Calculated properties

Ti2PdPtGe2 (P-4m2) by HSE -> mixing energy relative to TiPtGe and TiPdGe in the F-43m structure 1.651 meV per atom